Calculated properties

intermetallic MoMnFeAl [P4mm]
functional: DFT (LDA)
density of electronic states g(E) within roughly 0.4 eV on either side of the Fermi level: 0.648 states/eV per atom

TaNbC (tantalum niobium carbide) [P3m1]
functional: DFT-r2SCAN
density of electronic states g(E) within roughly 0.4 eV on either side of the Fermi level: 0.301 states/eV per atom

CsCl-type PdCu, hafnium substituting for copper, 1 in 16
functional: DFT-PBEsol
density of electronic states g(E) within roughly 0.4 eV on either side of the Fermi level: 0.521 states/eV per atom

intermetallic Ag₇Au₂ [C2/m]
functional: DFT-r2SCAN
density of electronic states g(E) within roughly 0.4 eV on either side of the Fermi level: 0.252 states/eV per atom

intermetallic TiBi₂ [Fddd]
functional: DFT-PBEsol
density of electronic states g(E) within roughly 0.4 eV on either side of the Fermi level: 0.593 states/eV per atom

Mo₃PtS₄Te₄ [R3m]
functional: revTPSS
density of electronic states g(E) within roughly 0.4 eV on either side of the Fermi level: 0.353 states/eV per atom

MoP [P3m1], K substituting for Mo, 1 in 18
functional: DFT (LDA)
density of electronic states g(E) within roughly 0.4 eV on either side of the Fermi level: 0.412 states/eV per atom

Mg₂Ni₃B (magnesium nickel boride) [R3̄m], neutral nickel vacancy defect, 24-atom cell
functional: DFT-r2SCAN
density of electronic states g(E) within roughly 0.4 eV on either side of the Fermi level: 0.501 states/eV per atom

vanadium disilicide [I4/mmm]
functional: DFT-HSE06
density of electronic states g(E) within roughly 0.4 eV on either side of the Fermi level: 0.322 states/eV per atom

intermetallic Ni₃CuAl₄ [Im3̄m], neutral copper on the aluminum site, 32-atom cell
functional: DFT-HSE06
density of electronic states g(E) within roughly 0.4 eV on either side of the Fermi level: 0.267 states/eV per atom

intermetallic NbAu₂ [P6/mmm]
functional: OFR2
density of electronic states g(E) within roughly 0.4 eV on either side of the Fermi level: 0.374 states/eV per atom

Zr₃AlO (zirconium aluminum oxide) [Cmcm], neutral interstitial aluminum, 30-atom cell
functional: DFT-HSE06
density of electronic states g(E) within roughly 0.4 eV on either side of the Fermi level: 0.455 states/eV per atom